Q: What does transition-state theory on HSE06-D3(BJ)//r2SCAN+rVV10 give for MoCl5 adsorbed on methylated amorphous SiO2 with 2.8 Si-CH3/nm² and 1.4 OH/nm² (model of SiOCH) (1.45 nm² surface unit cell) (remark: not checked against measurements; one patch of a glass that a learned potential made; the slab may have a lower form)?
A: The Arrhenius activation energy of molecular desorption (250 °C) is 0.76 eV, the log10 of the rate constant of molecular desorption in s⁻¹ (150 °C) is 8.4, the log10 of the rate constant of molecular desorption in s⁻¹ (250 °C) is 10.1, the log10 of the rate constant of molecular desorption in s⁻¹ (350 °C) is 11.3 and the log10 of the rate constant of molecular desorption in s⁻¹ (450 °C) is 12.1.